monolayer boron phosphide on a polar monolayer of CuInP2Se6, 2×2 on 1×1 cells, the polar layer strained to fit, as the polar layer's dipole switches from away from boron phosphide to toward it
functional: optB86b-vdW
remark: not checked against measurements
electrostatic potential step change, top minus bottom vacuum: 0.623 V
change in the valence band offset (boron phosphide's edge minus the polar layer's): -0.264 eV
change in the conduction band offset (boron phosphide's edge minus the polar layer's): -0.407 eV
change in the mean electrostatic potential at boron phosphide's atoms relative to the polar layer's: 0.298 V